{"formula": "diamond-cubic Ge", "sg": "Fd-3m", "case": "Cd on Ge's site, at the measured lattice, charge -1, spin 1/2, about Cs symmetry, nucleus: Ge with 4 Ge at 2.44 to 2.46 Å, 6.25 Å from the atom with the most spin, mean of 2 alike", "xc": "r2SCAN on HSE06 geometries", "remark": "probably depends on the cell's size; sensitive to the k-mesh; the isotropic part lacks core polarization", "a_iso(⁷³Ge) [MHz]": -4.06, "⁷³Ge anisotropic hf coupling A_aniso (A∥ = A_iso + 2A_aniso) [MHz]": -1.75}
{"formula": "rutile germanium dioxide", "case": "substitutional Ir impurity at the Ge site, charge +1, spin 1, about D2h symmetry, nucleus: Ge with 6 O at 1.87 to 1.95 Å, 3.47 Å from the atom with the most spin, mean of 4 alike", "xc": "PBEsol on HSE06 geometries", "remark": "the isotropic part lacks core polarization", "a_iso(⁷³Ge) [MHz]": 1.10, "⁷³Ge anisotropic hf coupling A_aniso (A∥ = A_iso + 2A_aniso) [MHz]": -0.02}